{"formula": "Ni4MgO8(10-11) surface", "sg": "R-3m, rhombohedral", "case": "terminated by 2 O, with 2 Ni beneath, from the bulk band edges", "xc": "hybrid DFT (HSE06)", "conduction band minimum below the vacuum level [eV]": 6.46}
{"formula": "GaAl3P4", "sg": "P-43m", "case": "(210) surface, ending in half a plane of GaAl over 2 P, from the bulk band edges", "xc": "hybrid DFT (HSE06)", "conduction band minimum below the vacuum level [eV]": 3.64}
{"formula": "PdSi3P4", "sg": "I-42m", "case": "(110) surface, ending in Si2P2 over PdSiP2, from the bulk band edges", "xc": "hybrid DFT (HSE06)", "conduction band minimum below the vacuum level [eV]": 4.32}
{"formula": "SnCdAg2Te3S(010) surface", "sg": "Cm, monoclinic", "case": "Ag-terminated, with 2 Te beneath, from the bulk band edges", "xc": "r2SCAN+rVV10", "conduction band minimum below the vacuum level [eV]": 5.16}
{"formula": "MgBeSn2As4", "sg": "I-4", "case": "(110) surface, ending in As over MgSn, from the bulk band edges", "xc": "hybrid DFT (HSE06)", "conduction band minimum below the vacuum level [eV]": 3.87}
{"formula": "MnY2S4(100) surface", "sg": "Cmc21, orthorhombic", "case": "MnY2S4-terminated, with MnY2S4 beneath, from the bulk band edges", "xc": "hybrid DFT (HSE06)", "conduction band minimum below the vacuum level [eV]": 4.04}
{"formula": "FeNaK2O3(101) surface", "sg": "Cmme, orthorhombic", "case": "KFe-terminated, with 2 O beneath, from the bulk band edges", "xc": "r2SCAN+U", "conduction band minimum below the vacuum level [eV]": 0.49}
{"formula": "ZrCu2Na2S4(010) surface", "sg": "C2/m, monoclinic", "case": "ZrCu2Na2S4-terminated, with ZrCu2Na2S4 beneath, from the bulk band edges", "xc": "DFT (r2SCAN)", "conduction band minimum below the vacuum level [eV]": 3.57}
{"formula": "InSrF5(110) surface", "sg": "C2/c, monoclinic", "case": "F-terminated, with F and F beneath, from the bulk band edges", "xc": "hybrid DFT (HSE06)", "conduction band minimum below the vacuum level [eV]": 5.27}
{"formula": "IrBi6O12(10-11) surface", "sg": "R-3, rhombohedral", "case": "terminated by a half layer of BiO, with a half layer of O, a half layer of O, a half layer of BiO and BiO beneath, from the bulk band edges", "xc": "hybrid DFT (HSE06)", "conduction band minimum below the vacuum level [eV]": 4.26}
{"formula": "monoclinic MoMnSr2O6(001) surface", "case": "O-terminated, with 2 Sr beneath, from the bulk band edges", "xc": "r2SCAN+U", "conduction band minimum below the vacuum level [eV]": 1.74}
{"formula": "Hf2La2O7 pyrochlore(110) surface", "case": "terminated by a half layer of LaHf, with 2 O beneath, from the bulk band edges", "xc": "DFT (r2SCAN)", "conduction band minimum below the vacuum level [eV]": -0.43}
{"formula": "CaCo(CO3)2", "sg": "R-3", "case": "(0001) surface, ending in half a plane of Co over CO3, from the bulk band edges", "xc": "hybrid DFT (HSE06)", "conduction band minimum below the vacuum level [eV]": 2.31}
{"formula": "Bi10O24Se3(100) surface", "sg": "C2, monoclinic", "case": "BiO-terminated, with O beneath, from the bulk band edges", "xc": "hybrid DFT (HSE06)", "conduction band minimum below the vacuum level [eV]": 2.99}
{"formula": "CrO(221) surface", "sg": "Cccm, orthorhombic", "case": "terminated by a half layer of Cr, with O beneath, from the bulk band edges", "xc": "r2SCAN+U", "conduction band minimum below the vacuum level [eV]": 2.78}
{"formula": "Ni4Hf3Sb4(101) surface", "sg": "I-42m, tetragonal", "case": "terminated by a half layer of Sb, with Ni beneath, from the bulk band edges", "xc": "hybrid DFT (HSE06)", "conduction band minimum below the vacuum level [eV]": 3.82}